Simulation summary

When cubic TiNbMn2 [Fm-3m, no. 225] is calculated with r2SCAN, the ε2 at 3 eV excluding the intraband (Drude) term is 31 and the ε2 at 5 eV excluding the intraband (Drude) term is 16.
We ran r2SCAN on orthorhombic SrPdZn2Si [Imm2, no. 44] and found that its ε2 at 3 eV excluding the intraband (Drude) term is 7.7 and its ε2 at 5 eV excluding the intraband (Drude) term is 6.4.
When Au5Al2Sn2 [P-1] is calculated with r2SCAN, the ε2 at 3 eV excluding the intraband (Drude) term is 10 and the ε2 at 5 eV excluding the intraband (Drude) term is 4.3.
We ran r2SCAN on tetragonal Sc2PdZn [P4/mmm, no. 123] and found that its ε2 at 0.5 eV excluding the intraband (Drude) term is 31, its ε2 at 0.75 eV excluding the intraband (Drude) term is 32, its ε2 at 1 eV excluding the intraband (Drude) term is 28, its ε2 at 1.25 eV excluding the intraband (Drude) term is 18, its ε2 at 1.5 eV excluding the intraband (Drude) term is 15 and its ε2 at 2 eV excluding the intraband (Drude) term is 8.3.
When hexagonal Zr2Rh3Ge [P63/mmc, no. 194] is calculated with r2SCAN, the ε2 at 3 eV excluding the intraband (Drude) term is 18 and the ε2 at 5 eV excluding the intraband (Drude) term is 9.7.
We ran r2SCAN on Y2Rh2Sn [C2/c] and found that its ε2 at 3 eV excluding the intraband (Drude) term is 13 and its ε2 at 5 eV excluding the intraband (Drude) term is 8.0.
When trigonal Pt2Au [P-3m1, no. 164] is calculated with r2SCAN, the ε2 at 0.5 eV excluding the intraband (Drude) term is 102, the ε2 at 0.75 eV excluding the intraband (Drude) term is 59, the ε2 at 1 eV excluding the intraband (Drude) term is 41, the ε2 at 1.25 eV excluding the intraband (Drude) term is 35, the ε2 at 1.5 eV excluding the intraband (Drude) term is 27 and the ε2 at 2 eV excluding the intraband (Drude) term is 18.
We ran r2SCAN on Ta4Nb4Pd [I4/mmm] and found that its ε2 at 3 eV excluding the intraband (Drude) term is 16 and its ε2 at 5 eV excluding the intraband (Drude) term is 16.
We ran r2SCAN on hexagonal La3AuAl3Sn2 [P-62m, no. 189] and found that its ε2 at 3 eV excluding the intraband (Drude) term is 17 and its ε2 at 5 eV excluding the intraband (Drude) term is 6.3.
We ran r2SCAN on hexagonal Zr6BAs2 [P-62m, no. 189] and found that its ε2 at 3 eV excluding the intraband (Drude) term is 11 and its ε2 at 5 eV excluding the intraband (Drude) term is 10.
We ran r2SCAN+U on Ruddlesden–Popper Sr2LaMn2O7 and found that its ε2 at 3 eV excluding the intraband (Drude) term is 1.6 and its ε2 at 5 eV excluding the intraband (Drude) term is 3.5.
We ran r2SCAN on tetragonal SnMoO4 [I41md, no. 109] and found that its ε2 at 3 eV excluding the intraband (Drude) term is 0.63 and its ε2 at 5 eV excluding the intraband (Drude) term is 3.9.